Calculated properties

compound  case  theory  remark  result
La/Na-substituted SrZrO$_{3}$ in the perovskite structure (1 Sr-site La and 1 Sr-site Na per 8 f.u.)  lowest-energy configuration found, zero stress, space group Pm, pseudocubic axes a ≤ b ≤ c, single-domain response at 0 K and constant strain  r2SCAN+rVV10 with PBEsol's Born charges and ε∞  this method missed its lab check; the cell is polar, so this may be a frozen ferroelectric's response; its force constants are noisier than usual  mean static relative permittivity 33.1; static dielectric constant ε$_{0}$ in the a direction 33.2; static dielectric tensor component ε$_{bb}$ 34.7; zero-frequency relative permittivity for E ∥ c 31.4
a-In-Zn-O (cation ratio In:Zn = 1:5)  O atom (neighbours Zn at 1.88 Å (which has 4 O), Zn at 1.93 Å (4 O), In at 2.07 Å (5 O); 3.32 Å from the defect) at an O vacancy (charge 0; the missing O was bonded to 3 In; nearest metals In at 1.8 Å, In at 1.9 Å, In at 2.3 Å, Zn at 3.1 Å and Zn at 3.2 Å), broadening of 1 eV, energy axis shifted so the ZnO peak matches experiment  LAK with a full core hole on r2SCAN geometries  such values missed their lab check; a learned potential made the glass  5th peak energy in O K-XANES (of 5 peaks) 546.8 eV
a bilayer of GaSe-type Ga2SeTe (Se-Ga-Ga-Te from the bottom) on ZrSe2 midway between AbC AbbA and AbC BccB stacking  sites lettered from the bottom, anions in capitals, strained to a common lattice  rev-vdW-DF2  not checked against measurements; rough, as the gap is nearly or fully closed; sensitive to the choice of valence shells  energy relative to AbC AbbA stacking 28.68 meV per unit cell; van der Waals gap (distance between facing atomic planes) 3.220 angstrom
reaction Ni(dmap)2* → Ni(dmap)* + dmap* on Ni/Si-terminated NiSi(111) precovered with 3.9 I per nm²  1.54 nm² cell, dmap: 1-dimethylamino-2-propoxide  rev-vdW-DF2  this method missed its lab check on clean surfaces' barriers  activation barrier relative to the adsorbed reactant 0.44 eV
amorphous mixed oxide of indium, gallium and zinc in the atomic proportions 3:2:1  In atom (bonded to 5 O; to 6 O without the defect; 2.21 Å from the defect) at an O vacancy (charge +2; the missing O was bonded to 1 In and 2 Ga; nearest metals In at 2.2 Å, Ga at 2.4 Å, Ga at 3.2 Å, In at 3.7 Å and Ga at 3.8 Å)  r2SCAN meta-GGA  such values missed their lab check, which had only other elements; a learned potential made the glass  indium-115 quadrupolar coupling C_Q 332 MHz; asymmetry parameter of the nuclear quadrupole interaction 0.63
gaseous AlCl2(OSiMe3)  name: dichloro(trimethylsiloxo)aluminium  binary-encounter-Bethe (BEB) theory on G0W0 levels//ωB97X-D3(BJ)  not checked against measurements  electron ionization (EI) cross-section peak energy 71 eV
amorphous Ga-Zn oxide (Ga:Zn = 5:1)  O atom (bonded to 3 Ga; 2.95 Å from the defect) at interstitial H (charge +1; as a hydroxyl; nearest metals Ga at 2.4 Å, Ga at 2.5 Å, Ga at 2.9 Å, Ga at 3.0 Å and Ga at 3.0 Å)  r2SCAN meta-GGA  such values missed their lab check; a learned potential made the glass  NQCC C_Q for ¹⁷O 5.49 MHz; asymmetry parameter of the nuclear quadrupole interaction 0.18
uncovered, distorted (100) face of TaN in its cubic phase  C atom (bonded to H and 2 C, and to Ta of the surface; C-C 1.36 to 1.47 Å, C-surface Ta 2.85 Å; one of 2 alike) of intact adsorbed MgCp2, at a coverage of 0.65/nm²  PBEsol ΔSCF on r2SCAN+rVV10 geometries  its lab check passed, but had no case like this; the thin slab distorts; the surface is metastable, as it has a lower form; partly dissociated, with a bond stretched by over 18%; the slab is probably too thin, so it may be 0.4 eV off  C 1s BE (vs. E$_{F}$, one-point calibration to experiment) 284.59 eV